Computed values

Formula & Space group & Case & Theory & Result & measured \\
\hline
Na2AgBi3S6 & C2/m & - & DFT-PBE & lowest optical phonon at the zone centre (negative if imaginary) 16.06 cm⁻¹ & - \\
GeInSbS$_{4}$ & No. 119 & - & SevenNet-l3i5 (machine-learned potential) & lowest optical phonon at the zone centre (negative if imaginary) -191.5 cm⁻¹ & - \\
HfPbGeSiO8 & P-1 & - & PET-MAD-S 1.6 (machine-learned potential) & lowest optical phonon at the zone centre (negative if imaginary) 77.01 cm⁻¹ & - \\
2H-Au & - & - & SevenNet-l3i5 (machine-learned potential) & lowest optical phonon at the zone centre (negative if imaginary) 28.83 cm⁻¹ & - \\
NaLiSiH6 & F-43m & - & PBEsol+D3(BJ) & lowest optical phonon at the zone centre (negative if imaginary) -197.8 cm⁻¹ & - \\
ScGa2AlO6 & R3 & - & SevenNet-0 (machine-learned potential) & lowest optical phonon at the zone centre (negative if imaginary) 155.4 cm⁻¹ & - \\
Zn$_{2}$BeS$_{2}$Se & No. 44 & - & PET-MAD-S 1.6 (machine-learned potential) & lowest optical phonon at the zone centre (negative if imaginary) 97.06 cm⁻¹ & - \\
ordered Sr$_{0.5}$Ba$_{0.5}$PbS$_{3}$ & No. 121 & - & SevenNet-l3i5 (machine-learned potential) & lowest optical phonon at the zone centre (negative if imaginary) -85.03 cm⁻¹ & - \\
AgPO3 & Fd-3m & - & DFT-PBEsol & lowest optical phonon at the zone centre (negative if imaginary) -66.59 cm⁻¹ & - \\
HfZrS2Se2 & Pm & +0.8% uniaxial strain along [010] & PBE+D3(BJ) & lowest optical phonon at the zone centre (negative if imaginary) 64.79 cm⁻¹ & - \\
wurtzite ZnTe & - & - & DFT (LDA) & lowest optical phonon at the zone centre (negative if imaginary) 40.83 cm⁻¹ & - \\
ordered Si$_{0.5}$Ge$_{0.5}$ & No. 11 & -1% biaxial strain in the (001) plane & DFT-r2SCAN & lowest optical phonon at the zone centre (negative if imaginary) 88.36 cm⁻¹ & - \\
CoPtSi & No. 216 & - & MACE-MPA-0 (machine-learned potential) & lowest optical phonon at the zone centre (negative if imaginary) 206.7 cm⁻¹ & - \\
ordered Zn$_{0.5}$Cd$_{0.5}$CO$_{3}$ & No. 148 & - & r2SCAN+D3(BJ)-ATM & lowest optical phonon at the zone centre (negative if imaginary) 122.8 cm⁻¹; mean electronic relative permittivity 3.195; long-wavelength refractive index (mean over directions) 1.788; birefringence (extraordinary less ordinary index) -0.224 & - \\
WVO$_{5}$ & No. 107 & - & CHGNet 0.3.0 (machine-learned potential) & lowest optical phonon at the zone centre (negative if imaginary) -215.8 cm⁻¹ & - \\
SiO$_{2}$ & No. 40 & +2% biaxial strain in the (100) plane, other dimensions held & DFT-PBEsol & lowest optical phonon at the zone centre (negative if imaginary) 36.74 cm⁻¹; mean electronic relative permittivity 2.162; long-wavelength refractive index (mean over directions) 1.470 & unstrained SiO2 (amorphous): electronic permittivity 2.25, refractive index 1.46 (glass) \\
ordered Sn$_{0.25}$Si$_{0.25}$Ge$_{0.5}$ & No. 115 & -1% uniaxial strain along [100] & DFT-PBE & lowest optical phonon at the zone centre (negative if imaginary) 67.46 cm⁻¹ & - \\
ordered Ge$_{0.75}$Si$_{0.25}$ & No. 156 & - & GFN1-xTB (tight binding) & lowest optical phonon at the zone centre (negative if imaginary) 54.42 cm⁻¹ & - \\
rutile-type ZrO$_{2}$ & - & -1.5% biaxial strain in the (001) plane & DFT-PBEsol & lowest optical phonon at the zone centre (negative if imaginary) 80.86 cm⁻¹; mean electronic relative permittivity 5.179; long-wavelength refractive index (mean over directions) 2.276; birefringence (extraordinary less ordinary index) 0.136 & unstrained ZrO2 (baddeleyite, P21/c): size of the birefringence 0.07 (single crystal, at 589 nm); unstrained ZrO2 (phase not stated): electronic permittivity 4.8 (refractive index squared), refractive index 2.2 (mean index) \\
K$_{2}$SbNbO$_{6}$ & No. 225 & - & DFT-PBEsol & lowest optical phonon at the zone centre (negative if imaginary) 142.1 cm⁻¹; mean electronic relative permittivity 4.848; long-wavelength refractive index (mean over directions) 2.202; birefringence (extraordinary less ordinary index) 0.000 & - \\
ordered In$_{0.5}$Ga$_{0.5}$P$_{0.5}$Sb$_{0.5}$ & No. 160 & - & PET-OMat-S (machine-learned potential) & lowest optical phonon at the zone centre (negative if imaginary) 46.90 cm⁻¹ & - \\
ordered Cd$_{0.5}$Hg$_{0.5}$S$_{0.5}$Te$_{0.5}$ & No. 160 & - & DFT-PBEsol & lowest optical phonon at the zone centre (negative if imaginary) 23.23 cm⁻¹ & - \\
CdZnS2 & P-4m2 & - & DFT-r2SCAN & lowest optical phonon at the zone centre (negative if imaginary) 70.12 cm⁻¹; mean electronic relative permittivity 5.501; long-wavelength refractive index (mean over directions) 2.345 & - \\
TiHf$_{2}$O$_{6}$ & No. 71 & - & SevenNet-l3i5 (machine-learned potential) & lowest optical phonon at the zone centre (negative if imaginary) -135.1 cm⁻¹ & - \\
ordered Ga$_{0.75}$Al$_{0.25}$N & No. 156 & +3% biaxial strain in the (0001) plane, other dimensions held & PET-MAD-S 1.6 (machine-learned potential) & lowest optical phonon at the zone centre (negative if imaginary) 111.6 cm⁻¹ & - \\
Zn2SeTe & P3m1 & - & PET-OMat-S (machine-learned potential) & lowest optical phonon at the zone centre (negative if imaginary) 43.24 cm⁻¹ & - \\
nitratine (NaNO3) & R-3c & -2% biaxial strain in the (0001) plane & PET-MAD-S 1.6 (machine-learned potential) & lowest optical phonon at the zone centre (negative if imaginary) 82.06 cm⁻¹ & - \\
Al$_{2}$GaYN$_{4}$ & No. 111 & - & DFT-PBEsol & lowest optical phonon at the zone centre (negative if imaginary) 169.4 cm⁻¹; mean electronic relative permittivity 6.039 & - \\
cubic TiSrO$_{3}$ & - & +2.4% biaxial strain in the (110) plane & RPBE & lowest optical phonon at the zone centre (negative if imaginary) -263.8 cm⁻¹ & - \\
ZrSiO4 & Cmmm & at 3 GPa & rigid-ion Morse (force field) & lowest optical phonon at the zone centre (negative if imaginary) -257.2 cm⁻¹ & - \\
ε-FeSi & No. 198 & +1.6% uniaxial strain along [111], other dimensions held & DFT-r2SCAN & lowest optical phonon at the zone centre (negative if imaginary) 227.4 cm⁻¹ & - \\
hcp Rh & No. 194 & at 6 GPa & DFT-PBEsol & lowest optical phonon at the zone centre (negative if imaginary) 164.7 cm⁻¹ & - \\